In the lab, SrTiO3 (perovskite, Pm-3m) shows a band gap of 3.3 eV. DFT (PBE) gives SrTiO3 in P4/mbm a calculated band gap of 1.91 eV. DFT (PBE) predicts that HfNiB4 in Pbam has a net magnetic moment of 0.00 μB/atom.